DFT results

Formula  Space group  Case  Functional  Remark  Result
MoNi8  I4/mmm  point defect V(Ni)^0 (next to 2 Mo and 10 Ni), 27-atom cell  r2SCAN  -  density of states within about 0.4 eV of the Fermi level 1.178 states/eV per atom
Pd4CuGaAs  P4/mmm  point defect V(Ga)^0, 28-atom cell  r²SCAN+D3(BJ)-ATM  -  density of states within about 0.4 eV of the Fermi level 0.267 states/eV per atom
Sc2TaCo3  P4/mmm  -  HSE06  doubtful: the cell isn't fully relaxed  density of states within about 0.4 eV of the Fermi level 0.369 states/eV per atom; spin polarisation near the Fermi level 51.70 %; largest spin moment on one atom 1.654 μB
ZrTe3 (zirconium tritelluride)  P21/m  -  rVV10  -  density of states within about 0.4 eV of the Fermi level 0.337 states/eV per atom